DFT results

Compound; System; Method; Remark; Result
cubic gallium phosphide; substitutional Y on the Ga site (Y_Ga), charge 0, atom: Ga with 4 P at 2.36 Å, 5.4 Å from the defect; r²SCAN; -; "Bader charge of Ga (ground state) 0.80 e; change in the Bader charge of Ga (from the perfect crystal) 0.00 e"
hydroxylated β-Ga2O3(010), with 5.8 terminal OH and 5.8 bridging OH per nm²; "Ga atom (in C2H6GaO; bonded to O and C, and to 2 O of the surface) of the adsorbed product of the step O-GaEt2* + H2O → O-GaEt(OH)* + C2H6 (earlier: GaEt3 binds at O-H and loses Et as C2H6), coverage 0.73 per nm²"; r2SCAN on r2SCAN+rVV10 geometries; the product may have lower forms; "Bader charge of Ga (ground state) 1.68 e; Bader charge of Ga (with the core hole, counting its charge) 2.02 e; adsorbate's gain of Bader electrons with the core hole (which overstates the charge transfer) 0.33"
zinc-blende gallium arsenide; Ga-Mg pair (Ga_As–Mg_Ga), charge +3; r²SCAN; -; "Bader charge of Ga (one atom 2.5 Å from the defect's centre) 0.30 e; Bader charge of Ga (mean over 2 atoms 2.6 Å from the defect's centre) 0.32 e; Bader charge of As (mean over 3 atoms 3.3 Å from the defect's centre) -0.85 e; Bader charge of Ga (one atom 3.8 Å from the defect's centre) 0.62 e; Bader charge of Ga (mean over 3 atoms 4.0 Å from the defect's centre) 0.64 e; Bader charge of As (mean over 2 atoms 4.2 Å from the defect's centre) -0.63 e"